- Ba4NiBiO8 [Cmmm], +4.5% uniaxial strain along [001], other dimensions held: DFT-PBEsol density of states within about 0.4 eV of the Fermi level 0.358 states/eV per atom, energy relative to the unstrained cell 15.69 meV/atom, uniaxial stress, positive in tension 6.900 GPa
- monoclinic Co5 Ni7 [C2/m]: PET-OMat-S (machine-learned potential) bulk modulus 184 GPa